The vacancy-vacancy pair (V_O–V_Hf) in monoclinic HfO₂ (space group #14) (O site with Hf coordination number 3 and average bond distance 2.08 Å, supercell moment 0 μB for charge 0, 1 μB for charge -1, metastable atomic arrangement for charge 0) was studied in DD-r2SCAN (remark: a lower electronic state was found; one charge is never the lowest (negative U); the host also self-traps holes; such values missed their lab check), where its vertical excitation energy from the VBM to the defect level, initial charge state 0 equals 6.25 eV.